First-principles data

tetragonal NaBrF (I4/mmm, tetragonal) | optB88-vdW | electron effective mass m* 0.68 m_0
tetragonal BaSrTi2O6 (P4mm, tetragonal), uniaxial strain ε = +1.6% along [110] | rigid-ion Morse (force field) (remark: doubtful) | volume per atom 12.5 Å³ per atom
hexagonal Mg6LuSc (P-6m2, hexagonal), +5.4% [11-20]/[0001] shear strain | PBE | electronic density of states near the Fermi level (within about 0.2 eV) 0.853 states/eV per atom
monoclinic CaZrNi4Ge4 (C2/m, monoclinic), (100) in-plane biaxial strain of +1% | PBEsol | electronic density of states near the Fermi level (within about 0.2 eV) 0.664 states/eV per atom | E_strained − E_unstrained 1.088 meV/atom | half-trace of the in-plane stress tensor (compression negative) 1.349 GPa
monoclinic Co2GeSi (P21/m, monoclinic) | PBE (remark: doubtful: it includes the strain energy of another functional's geometry) | ΔHf -0.34 eV per atom
orthorhombic Ag5PdSn2 (Pmm2, orthorhombic) | MACE-MPA-0 (machine-learned potential) | volume per atom 18.9 Å³ per atom
hexagonal DyMn3CoC (P6/mmm, hexagonal) | PBE | volume per atom 12.9 Å³ per atom
monoclinic VCuI2F (C2/m, monoclinic) | LDA | largest atomic spin magnetic moment 2.564 Bohr magnetons
HfTi3O8 (C222) | GFN1-xTB (tight binding) | volume per atom 10.7 Å³ per atom
tetragonal K2WF4Cl2 (P4/mmm, tetragonal) | PET-MAD-S 1.6 (machine-learned potential) (remark: doubtful: it relaxed to a cell whose proportions differ from the given one's by over 8%) | volume per atom 20.8 Å³ per atom
HgSiBi2 (P3m1), on the lattice of CdSiBi2 | PBEsol | average nearest-neighbour interatomic distance 2.724 Å | average nearest-neighbor distance at the 4-coordinate Hg site 2.819 Å
orthorhombic ZrTaSi4 (Pmma, orthorhombic) | SevenNet-0 (machine-learned potential) | lowest zone-centre optic mode frequency (negative when imaginary) 38.96 cm-1
trigonal MnVO2F4 (P31, trigonal) | PBE+U | volume per atom 13.1 Å³ per atom
orthorhombic BaSrHfPbO6 (Pmmm, orthorhombic), using the BaSrHfTiO6 cell parameters | PBE | lowest zone-centre optic mode frequency (negative when imaginary) -175.2 cm-1 | ε∞ (isotropic average) 4.722 | directionally averaged long-wavelength refractive index 2.173
trigonal C2Si (P3m1, trigonal) | r2SCAN | lowest zone-centre optic mode frequency (negative when imaginary) 237.7 cm-1
triclinic Mg2Cd2ZnHgTe6 (P1, triclinic) | r2SCAN | directionally averaged hole effective mass (harmonic mean) 0.268 m_0 | energy per atom referenced to the C2-ordered phase with 50% unlike pairs 0.263 meV/atom